Computed values

| Crystal | Symmetry | Functional | Result |
|---|---|---|---|
| Pb2ZrO4 (lead zirconium oxide) | I4/mmm | PBEsol | mean atomic volume 15.5 Å³ per atom |
| Ga4GeSe3 | P2/c | r2SCAN | heat of formation -0.26 eV atom⁻¹ |